{"compound": "In-Ga-O in the amorphous phase (In:Ga at. ratio 3:1)", "system": "O atom (of a hydroxyl; neighbours Ga at 2.24 Å (which has 6 O), In at 2.26 Å (5 O), In at 2.28 Å (6 O); H at 0.969 Å; 0.97 Å from the defect) at interstitial H (charge -1; as a hydroxyl; nearest metals Ga at 2.4 Å, In at 2.6 Å, In at 2.7 Å, In at 2.8 Å and In at 2.9 Å)", "method": "LAK on r2SCAN geometries", "remark": "such values missed their lab check; a learned potential made the glass; metals trap two of the electrons, and in HSE06 such forms are almost never as stable as charge +1; includes a lasting rearrangement of the glass", "quadrupole coupling C_Q of ¹⁷O [MHz]": -6.96, "field-gradient asymmetry η": 0.28}
{"compound": "amorphous In-Ga-Zn oxide (In:Ga:Zn = 1:1:4)", "system": "O atom (bonded to 1 In, 1 Ga and 2 Zn at 2.00 to 2.15 Å), defect-free, quenched sample 6", "method": "r2SCAN", "remark": "such values missed their lab check; a learned potential made the glass", "quadrupole coupling C_Q of ¹⁷O [MHz]": 2.25, "field-gradient asymmetry η": 0.67}
{"compound": "amorphous In-Ga oxide (In:Ga = 2:1)", "system": "O atom (bonded to 1 In and 2 Ga at 1.86 to 2.10 Å), defect-free, quenched sample 7", "method": "r2SCAN", "remark": "such values missed their lab check; a learned potential made the glass", "quadrupole coupling C_Q of ¹⁷O [MHz]": 4.37, "field-gradient asymmetry η": 0.52}
{"compound": "In-Zn-O in the amorphous phase (In:Zn at. ratio 1:1)", "system": "O atom (bonded to 2 In and 2 Zn; 3.03 Å from the defect) at an O vacancy with one H 3.6 Å away (charge -1; as H on metal; the missing O was bonded to 1 In and 3 Zn; the metals nearest to the vacant site are In at 2.0 Å, Zn at 2.1 Å, In at 2.4 Å, In at 2.6 Å and Zn at 3.1 Å)", "method": "HSE06 on r2SCAN geometries", "remark": "such values missed their lab check; a learned potential made the glass; it may ionize in a larger cell; metals trap two of the electrons, and in HSE06 such forms are almost never as stable as charge +1", "quadrupole coupling C_Q of ¹⁷O [MHz]": -2.67}
{"compound": "In-Zn-O in the amorphous phase (In:Zn at. ratio 1:5)", "system": "O atom (bonded to 4 Zn at 1.89 to 1.98 Å), sample 3, generated by quenching, no defect introduced", "method": "HSE06 on r2SCAN geometries", "remark": "such values missed their lab check; a learned potential made the glass", "quadrupole coupling C_Q of ¹⁷O [MHz]": -1.30}
{"compound": "a-InGaZnO (In:Ga:Zn = 4:1:1)", "system": "O atom (bonded to 2 In, 1 Ga and 1 Zn; 3.11 Å from the defect) at interstitial H (charge -1; as H on metal; nearest metals Zn at 1.6 Å, In at 2.4 Å, Ga at 2.9 Å, In at 3.0 Å and In at 3.0 Å)", "method": "r2SCAN", "remark": "such values missed their lab check; a learned potential made the glass; usually not the lowest form at this charge", "quadrupole coupling C_Q of ¹⁷O [MHz]": 2.57, "field-gradient asymmetry η": 0.62}
{"compound": "Ga-Zn-O in the amorphous phase (Ga:Zn at. ratio 1:5)", "system": "O atom (bonded to 1 Ga and 3 Zn; 2.71 Å from the defect) at interstitial H (charge +1; as a hydroxyl; nearest metals Zn at 2.4 Å, Zn at 2.5 Å, Zn at 2.6 Å, Zn at 2.6 Å and Ga at 2.8 Å)", "method": "r2SCAN", "remark": "such values missed their lab check; a learned potential made the glass", "quadrupole coupling C_Q of ¹⁷O [MHz]": 3.38, "field-gradient asymmetry η": 0.59}
{"compound": "amorphous In-Zn oxide (In:Zn = 1:2)", "system": "O atom (bonded to 2 In and 1 Zn; to 2 In and 2 Zn without the defect; 2.64 Å from the defect) at interstitial H (charge -1; as H on metal; nearest metals Zn at 1.7 Å, In at 2.0 Å, Zn at 2.7 Å, In at 2.8 Å and Zn at 2.9 Å)", "method": "r2SCAN", "remark": "such values missed their lab check; a learned potential made the glass; usually not the lowest form at this charge; includes a lasting rearrangement of the glass; the sign means little, as η is near 1", "quadrupole coupling C_Q of ¹⁷O [MHz]": -4.23, "field-gradient asymmetry η": 0.99}
{"compound": "a-InGaZnO (In:Ga:Zn = 2:1:3)", "system": "O atom (bonded to 1 In, 1 Ga and 2 Zn; 2.87 Å from the defect) at interstitial H (charge -1; as a hydroxyl; nearest metals Zn at 2.4 Å, Ga at 2.4 Å, In at 2.6 Å, In at 2.8 Å and Zn at 3.0 Å)", "method": "HSE06 on r2SCAN geometries", "remark": "such values missed their lab check; a learned potential made the glass; metals trap two of the electrons, and in HSE06 such forms are almost never as stable as charge +1", "quadrupole coupling C_Q of ¹⁷O [MHz]": -3.45}
{"compound": "Ga-Zn-O in the amorphous phase (Ga:Zn at. ratio 1:1)", "system": "O atom (neighbours Zn at 1.91 Å (which has 4 O), Zn at 1.95 Å (3 O), Zn at 2.04 Å (4 O), Zn at 2.07 Å (4 O); 2.75 Å from the defect) at an O vacancy with one H 2.2 Å away (charge -1; as H on metal; the missing O was bonded to 2 Ga and 2 Zn; the metals nearest to the vacant site are Ga at 1.4 Å, Ga at 1.6 Å, Zn at 2.1 Å, Zn at 2.6 Å and Zn at 2.7 Å)", "method": "HSE06 on r2SCAN geometries", "remark": "such values missed their lab check; a learned potential made the glass; metals trap two of the electrons", "quadrupole coupling C_Q of ¹⁷O [MHz]": 2.39, "field-gradient asymmetry η": 0.74}
{"compound": "a-InGaZnO (In:Ga:Zn = 3:1:2)", "system": "O atom (bonded to 2 In, 1 Ga and 1 Zn; 3.53 Å from the defect) at an O vacancy holding one H (charge -1; as H on metal; the missing O was bonded to 3 In and 1 Ga; nearest metals In at 2.0 Å, Ga at 2.1 Å, In at 2.2 Å, In at 2.2 Å and Zn at 3.3 Å)", "method": "LAK on r2SCAN geometries", "remark": "such values missed their lab check; a learned potential made the glass; it may ionize in a larger cell; metals trap two of the electrons, and in HSE06 such forms are almost never as stable as charge +1", "quadrupole coupling C_Q of ¹⁷O [MHz]": -1.17}
{"compound": "Ga-Zn-O in the amorphous phase (Ga:Zn at. ratio 1:2)", "system": "O atom (bonded to 1 Ga and 2 Zn; 2.92 Å from the defect) at an O vacancy holding one H (charge +1; as H on metal; the missing O was bonded to 1 Ga and 2 Zn; nearest metals Ga at 1.8 Å, Zn at 1.9 Å, Zn at 2.6 Å, Zn at 3.4 Å and Ga at 3.4 Å)", "method": "LAK on r2SCAN geometries", "remark": "such values missed their lab check; a learned potential made the glass", "quadrupole coupling C_Q of ¹⁷O [MHz]": 4.89}
{"compound": "a-InGaZnO (In:Ga:Zn = 1:4:1)", "system": "O atom (bonded to 2 In and 1 Ga; to 2 In and 2 Ga without the defect; 3.78 Å from the defect) at interstitial H (charge -1; as H on metal; nearest metals In at 1.8 Å, In at 3.0 Å, Ga at 3.1 Å, Ga at 3.2 Å and Ga at 3.2 Å)", "method": "HSE06 on r2SCAN geometries", "remark": "such values missed their lab check; a learned potential made the glass; usually not the lowest form at this charge; includes a lasting rearrangement of the glass; the sign means little, as η is near 1", "quadrupole coupling C_Q of ¹⁷O [MHz]": 2.81}
{"compound": "a-InGaZnO4 at a low density of 5.24 g/cm³", "system": "O atom (bonded to 1 In and 2 Ga; to 1 In, 2 Ga and 1 Zn without the defect; 2.42 Å from the defect) at an O vacancy (charge +2; the missing O was bonded to 1 In, 1 Ga and 1 Zn; nearest metals Ga at 2.4 Å, In at 2.5 Å, Zn at 2.6 Å, Ga at 2.8 Å and Zn at 3.3 Å)", "method": "HSE06 on r2SCAN geometries", "remark": "such values missed their lab check; a learned potential made the glass", "quadrupole coupling C_Q of ¹⁷O [MHz]": 5.02}
{"compound": "In-Zn-O in the amorphous phase (In:Zn at. ratio 2:1)", "system": "O atom (bonded to 2 In and 2 Zn; 3.91 Å from the defect) at interstitial H (charge +1; as a hydroxyl; nearest metals In at 2.6 Å, In at 2.7 Å, In at 3.0 Å, In at 3.1 Å and In at 3.1 Å)", "method": "r2SCAN", "remark": "such values missed their lab check; a learned potential made the glass; includes a lasting rearrangement of the glass", "quadrupole coupling C_Q of ¹⁷O [MHz]": -3.04, "field-gradient asymmetry η": 0.33}
{"compound": "amorphous In-Zn oxide (In:Zn = 5:1)", "system": "O atom (bonded to 4 In; 2.92 Å from the defect) at an O vacancy (charge +2; the missing O was bonded to 3 In; nearest metals In at 2.5 Å, In at 2.6 Å, In at 2.6 Å, In at 3.4 Å and In at 3.4 Å)", "method": "LAK on r2SCAN geometries", "remark": "such values missed their lab check; a learned potential made the glass; the sign means little, as η is near 1", "quadrupole coupling C_Q of ¹⁷O [MHz]": 3.55}
{"compound": "amorphous In-Ga-Zn oxide (In:Ga:Zn = 1:2:1)", "system": "O atom (neighbours Ga at 1.86 Å (which has 4 O), Ga at 1.87 Å (5 O), Zn at 2.13 Å (4 O), In at 2.57 Å (7 O); 2.49 Å from the defect) at interstitial H (charge -1; as H on metal; nearest metals Zn at 1.7 Å, Ga at 1.9 Å, Zn at 2.4 Å, Ga at 2.5 Å and In at 3.4 Å)", "method": "r2SCAN", "remark": "such values missed their lab check; a learned potential made the glass; usually not the lowest form at this charge", "quadrupole coupling C_Q of ¹⁷O [MHz]": 2.81, "field-gradient asymmetry η": 0.75}
{"compound": "a-InGaZnO (In:Ga:Zn = 2:1:2)", "system": "O atom (bonded to 2 In and 1 Ga; to 3 In and 1 Ga without the defect; 2.69 Å from the defect) at an O vacancy holding one H (charge -1; as H on metal; the missing O was bonded to 2 In and 1 Ga; nearest metals Ga at 1.6 Å, In at 1.6 Å, In at 2.8 Å, Ga at 3.2 Å and Zn at 3.5 Å)", "method": "HSE06 on r2SCAN geometries", "remark": "such values missed their lab check; a learned potential made the glass; it may ionize in a larger cell; metals trap two of the electrons, and in HSE06 such forms are almost never as stable as charge +1", "quadrupole coupling C_Q of ¹⁷O [MHz]": 4.45}
{"compound": "Ga-Zn-O in the amorphous phase (Ga:Zn at. ratio 5:1)", "system": "O atom (bonded to 2 Ga and 1 Zn; 3.88 Å from the defect) at an O vacancy with one H 2.4 Å away (charge -1; as H on metal; the missing O was bonded to 3 Ga; the metals nearest to the vacant site are Ga at 1.5 Å, Ga at 1.7 Å, Ga at 2.1 Å, Ga at 3.1 Å and Zn at 3.4 Å)", "method": "HSE06 on r2SCAN geometries", "remark": "such values missed their lab check; a learned potential made the glass; metals trap two of the electrons", "quadrupole coupling C_Q of ¹⁷O [MHz]": 5.98}
{"compound": "a-InGaZnO (In:Ga:Zn = 5:1:6)", "system": "O atom (bonded to 4 Zn at 1.91 to 1.98 Å), sample 5, generated by quenching, no defect introduced", "method": "r2SCAN", "remark": "such values missed their lab check; a learned potential made the glass", "quadrupole coupling C_Q of ¹⁷O [MHz]": 0.50, "field-gradient asymmetry η": 0.66}
{"compound": "In-Ga-O in the amorphous phase (In:Ga at. ratio 1:2)", "system": "O atom (bonded to 2 In and 1 Ga at 1.79 to 2.23 Å), sample 4, generated by quenching, no defect introduced", "method": "r2SCAN", "remark": "such values missed their lab check; a learned potential made the glass", "quadrupole coupling C_Q of ¹⁷O [MHz]": 5.33, "field-gradient asymmetry η": 0.47}
{"compound": "Ga-Zn-O in the amorphous phase (Ga:Zn at. ratio 2:1)", "system": "O atom (bonded to 2 Ga and 1 Zn; 2.45 Å from the defect) at interstitial H (charge -1; as H on metal; nearest metals Zn at 1.6 Å, Ga at 1.9 Å, Ga at 2.9 Å, Ga at 2.9 Å and Ga at 3.0 Å)", "method": "LAK on r2SCAN geometries", "remark": "such values missed their lab check; a learned potential made the glass; usually not the lowest form at this charge; the sign means little, as η is near 1", "quadrupole coupling C_Q of ¹⁷O [MHz]": -4.13}
{"compound": "a-InGaZnO (In:Ga:Zn = 1:3:6)", "system": "O atom (neighbours Ga at 1.90 Å (which has 4 O), Zn at 1.99 Å (4 O), Zn at 2.07 Å (4 O), Zn at 2.10 Å (4 O); 2.2 Å from the defect) at an O vacancy (charge +2; the missing O was bonded to 2 Ga and 1 Zn; nearest metals Ga at 2.0 Å, Zn at 2.5 Å, Zn at 3.1 Å, Ga at 3.2 Å and Zn at 3.4 Å)", "method": "HSE06 on r2SCAN geometries", "remark": "such values missed their lab check; a learned potential made the glass; includes a lasting rearrangement of the glass", "quadrupole coupling C_Q of ¹⁷O [MHz]": -3.00, "field-gradient asymmetry η": 0.67}
{"compound": "amorphous-phase Ga2O3", "system": "O atom (bonded to 3 Ga; to 4 Ga without the defect; 2.35 Å from the defect) at an O vacancy (charge 0; the missing O was bonded to 4 Ga; nearest metals Ga at 2.0 Å, Ga at 2.1 Å, Ga at 2.3 Å, Ga at 2.3 Å and Ga at 3.1 Å)", "method": "r2SCAN", "remark": "such values missed their lab check; a learned potential made the glass", "quadrupole coupling C_Q of ¹⁷O [MHz]": 4.52, "field-gradient asymmetry η": 0.17}